Calculated properties

With ωB97M-V/C-PCM//B3LYP-D4, we obtain for Si–Si bond scission in Si(SiH₃)₂F-SiH₃ (Si cluster model) by aqueous F⁻ in the presence of NH₄⁺ (3 further explicit waters, etchant at 1 mol/L, its parts already together, associative path) (remark: this method missed its lab check; B3LYP-D4 and ωB97M-V disagree, so the saddle may be misplaced) a Gibbs free energy of activation ΔG‡ at 25 °C for the greatest climb from the reactants or any previously reached minimum of 76.0 kJ/mol and a log10(k_Eyring/s⁻¹) per bond at 25 °C with 1 mol/L pre-associated etchant of -0.5.